Computed values

intermetallic Mg₂YAg (space group #216) was studied in DFT-LDA, where its incompressibility equals 63 GPa.
intermetallic Cd₂Al (space group #65) was studied in DFT (PBEsol), where its incompressibility equals 65 GPa.